Calculated properties

the Rh vacancy on Rh-terminated Pnma Rh2Si(100) (most stable bulk-truncated termination) was studied in r2SCAN (remark: this method missed its lab check on pure metals' adatoms; a lower path may exist; a lower form of the defect may exist), where its E$_{m⊥}$, migration barrier perpendicular to the [010] direction equals 2.33 eV and its diffusion activation energy Q = E$_f$ + E$_m$ across [010], stoichiometric crystal at 300 °C equals 2.60 eV.

Within r2SCAN+rVV10 with HSE06 band edges, an interstitial carbon atom in GaSb (remark: a lower state may be missing) is found to have a max. stable charge state q of 1 e and a minimum stable charge q$_{min}$ of -1 e.

Within r2SCAN, an O atom (bonded to 2 In and 1 Ga; 2.55 Å from the defect) at an O vacancy holding one H (charge -1; as H on metal; the missing O was bonded to 2 In and 1 Ga; nearest metals Ga at 1.5 Å, In at 1.7 Å, In at 2.3 Å, Ga at 3.8 Å and In at 3.9 Å) in amorphous InGaZnO_x (In/Ga/Zn molar ratio 2/1/1) (remark: not checked against measurements; a learned potential made the glass; metals trap two of the electrons, and in HSE06 such forms are almost never as stable as charge +1; without the cell's charged background, about 0.2 eV higher per unit of positive charge; with the core hole its sign may differ) is found to have an initial-state O 1s core-level binding energy shift relative to the O average in the defect-free film of 0.04 eV and an initial-state ΔBE(O 1s) vs. the same atom without the defect of -0.04 eV.

S_Ta in Al$_3$Ta(110) (Al-terminated, site depth 4.0 Å) (off-site relaxation of S) was studied in r2SCAN+rVV10 on rescaled rev-vdW-DF2 geometries (remark: the same calculation in rev-vdW-DF2 missed its lab check on pure metals), where its formation energy of substitutional S on the Ta site relative to H$_2$S(g) − H$_2$(g) and Ta(s) equals 1.87 eV.

gaseous Si(nPr)Cl3 (name: trichloro(propyl)silane) was studied in B2GP-PLYP-D3(BJ)//ωB97X-D3(BJ), where its adiabatic electron affinity equals 0.25 eV.

antipolar orthorhombic (Pbca) HfO2 with Al on 3.12% of the cation sites and F on 1.56% of the anion sites (stress-free, one quasi-random Hf31AlO63F cell) was studied in PBEsol (remark: not checked against measurements), where its smallest of the three pseudocubic lattice parameters equals 4.984 angstrom, its middle pseudocubic lattice parameter equals 5.040 angstrom and its longest pseudocubic lattice parameter equals 5.210 angstrom.

Within PBEsol on r2SCAN geometries, slip by [100] on (001) in CoSi2 [Fm-3m] (between atomic planes 1.36 Å apart, under 2% compressive biaxial strain in the plane) (remark: not checked against measurements) is found to have an unstable stacking fault energy γ$_{usf}$ with relaxation only normal to the slip plane of 2133 mJ/m².

Within r2SCAN, an interstitial arsenic atom in hawleyite (CdS) (remark: the guest may have taken a host atom's site) is found to have a nearest-neighbour distance d$_{NN}$ of As (neighbour: S), charge +3 of 2.30 angstrom and a nearest-neighbour distance d$_{NN}$ of As (neighbour: S), charge -1 of 2.23 angstrom.

Within rev-vdW-DF2, the surface reaction cyclo[CH$_2$CH$_2$CHCHCH$_2$CHCHCH](ads) → cyclo[CCH$_2$CH$_2$CHCHCH$_2$CHCH](ads) + H(ads) on Rh(211) (remark: not checked against measurements) is found to have an energy of reaction with all species adsorbed separately of -0.28 eV.

Within HSE06 on r2SCAN geometries, an O atom (bonded to 1 Ga and 3 Zn; 3.30 Å from the defect) at an O vacancy (charge +2; the missing O was bonded to 4 Zn; nearest metals Zn at 2.1 Å, Zn at 2.4 Å, Zn at 2.5 Å, Zn at 2.9 Å and Ga at 3.0 Å) in amorphous ternary oxide containing gallium and zinc in a mole ratio of 1 to 2 (remark: such values missed their lab check; a learned potential made the glass; includes a lasting rearrangement of the glass) is found to have a C_Q(¹⁷O) of 1.86 MHz.

Within HSE06 on r2SCAN geometries, an O atom (bonded to 1 In and 2 Zn; 3.76 Å from the defect) at an O vacancy (charge +2; the missing O was bonded to 1 In, 1 Ga and 2 Zn; nearest metals Zn at 2.1 Å, Zn at 2.3 Å, In at 2.5 Å, Zn at 3.0 Å and Ga at 3.1 Å) in a-InGaZnO$_4$ obtained at a quenching rate of 3 K ps⁻¹ (remark: such values missed their lab check; a learned potential made the glass; includes a lasting rearrangement of the glass) is found to have a C_Q(¹⁷O) of 3.29 MHz.

the process e⁻ + RuI$_2$(CO)$_2$ → RuI$_2$(CO)⁻ + CO (DEA, gas phase) was studied in ωB97M-V//ωB97X-D3(BJ) (remark: not checked against measurements), where its 0 K thermochemical threshold energy equals -1.75 eV.

transition state 1 of the Y(OH)F(H$_2$O)-OY(OH)$_2$(H$_2$O) + HF$_2$⁻ reaction in water (Y–O scission, cluster model of Y$_2$O$_3$) (3 further explicit waters, etchant at 1 mol/L, a path on which the metal first binds the new group; at this point: Y-F forms) was studied in ωB97M-V/SMD//B3LYP-D4, where its WBI(Y–O_leaving) equals 0.40, its IAO charge on the central Y atom equals 1.42 e, its intrinsic atomic orbital (IAO) charge of the departing oxygen equals -0.86 e and its Wiberg index of the developing Y···F bond equals 0.11.

Within r2SCAN, an interstitial rhodium atom in 4H-SiC (net magnetization 0 μB (q = +3), 1 μB (q = +2)) (remark: this method missed its lab check) is found to have a triple donor level (+3/+2) above E$_v$ of 0.32 eV and a triple donor level (+3/+2) below E$_c$ of 2.29 eV.

c-C5H5(a) → c-[CCHCHCHCH](a) + H(a) on Ni(111) was studied in optB88-vdW//rev-vdW-DF2 (remark: not checked against measurements), where its energy of reaction with all species adsorbed separately equals 0.72 eV.

MoF6 adsorbed on native oxide of tungsten, modeled as amorphous WO$_3$ with 4.1 OH per nm² (surface cell area 1.46 nm², p = 10 Pa) was studied in transition-state theory on optB88-vdW//r2SCAN+rVV10 (remark: not checked against measurements; one patch of a glass that a learned potential made), where its log10 θ$_{eq}$ of the intact molecule at 250 °C, neglecting reactions equals -6.6.

Rh$_2$B [Pnma] (relaxed using the r2SCAN functional, b the shortest axis and c the longest) was studied in r2SCAN + SOC + Boltzmann transport with a constant mean free path (remark: the same calculation in r2SCAN missed its lab check; a component's sign depends on the scattering that is assumed), where its ordinary R$_H$ (B ∥ a, B → 0, 295 K) equals 0.394 ×10⁻¹⁰ m³/C, its weak-field ordinary Hall coefficient at 295 K with the magnetic field along the b axis equals -3.00 ×10⁻¹⁰ m³/C, its weak-field ordinary Hall constant at 295 K for a c-axis field (positive if hole-like) equals 0.475 ×10⁻¹⁰ m³/C and its ordinary Hall effect (OHE) coefficient averaged over orientations at 295 K (weak field, negative for electrons) equals -0.710 ×10⁻¹⁰ m³/C.

an interstitial Al impurity in hydrogenated silicon carbonitride dielectric (amorphous SiCN:H, [H] = 39 at.%) (E$_F$ halfway between the valence and conduction band edges) was studied in HSE06 on r2SCAN geometries (remark: not checked against measurements; the glass is a bond-switching model), where its most stable charge state equals 1 e.

Within PBEsol on r2SCAN+rVV10 geometries, an unsupported 6-cation-layer HfO$_2$ (101) slab cleaved from the tetragonal P42/nmc phase (indices referred to a 3.6 × 3.6 × 5.2 Å cell, clean surfaces, 2 Dy substituting for Hf and 1 O vacancy per 45 Å² surface cell, dopants in the second cation layer from the surface) (remark: the same calculation in r2SCAN+rVV10 missed its lab check; the doped film is only metastable; the doped film is only metastable with the dopants in the middle) is found to have a segregation energy from the film's middle (negative if favorable) of -0.475 eV per Dy.

initially bare monoclinic ZrO2(-111), after replacing 10.5 O per nm² by S (1.33 nm² cell) was studied in RPBE//r2SCAN+rVV10 (remark: a rebuilt layer, which a real surface needn't reach), where its E$_{vac}$(modified) − E$_{vac}$(unmodified), each relative to the potential deep in the slab equals 1.24 eV.

Within B2GP-PLYP-D3(BJ)//ωB97X-D3(BJ), the gas-phase dissociative electron attachment e⁻ + SiHFCl → SiHCl⁻ + F (remark: not checked against measurements) is found to have a 0 K thermochemical threshold energy of 4.03 eV.

Within RPBE//r2SCAN+rVV10, the reaction GeH2* → Ge* + H2(g) (elimination from an adsorbed fragment; the group's H leaves with one of its own H atoms) bridging the two atoms of one dimer (Ge and Ge) on Ge(001)-(2×1), bare except at the reaction site (A = 2.56 nm² per surface cell) (remark: not checked against measurements; the surface rearranged as it relaxed) is found to have a ΔE to the non-interacting products (reaction energy) of 0.18 eV, an energy change of reaction up to the adsorbed products of 0.21 eV and a desorption energy E$_{des}$ (gaseous product) of -0.03 eV.

Within vdW-DF2, adsorbed SF$_6$ on clean RuAl(110) (coverage 1.00 per nm², reacted: split into SF3 (on Ru), 2 × F (on Al and Ru) and F (on Al), 3 S-F bonds opened) (remark: the same calculation in r2SCAN+rVV10 missed its lab check; other products may be lower) is found to have an E$_{ads}$ for reactive adsorption from the gas phase (negative if exothermic) of -6.60 eV.

The reaction AsH3(g) → AsH2* + H* (dissociative adsorption) at the two atoms of one dimer (bare Si and bare Si) on otherwise Br-covered Si(001)-2×1 (2.36 nm² cell) was studied in HSE06-D3(BJ)//r2SCAN+rVV10 with a CCSD(T) cluster correction (remark: r2SCAN+rVV10 missed its lab check on barriers), where its forward reaction barrier from the adsorbed state equals 0.69 eV, its transition-state energy relative to the separated reactants equals -0.51 eV and its barrier for the reverse reaction equals 2.15 eV.